Simulation summary

[r²SCAN] amorphous form of InGaZnO4, Ga atom (bonded to 4 O; 3.96 Å from the defect) at an O vacancy holding two H (charge 0; as two H on metals; the missing O was bonded to 2 Ga and 1 Zn; nearest metals Ga at 1.9 Å, Zn at 2.1 Å, Ga at 2.5 Å, Ga at 3.1 Å and Zn at 3.4 Å) (remark: such values missed their lab check; a learned potential made the glass): ⁷¹Ga C_Q = 16.0 MHz, asymmetry η_Q of the quadrupole coupling tensor = 0.19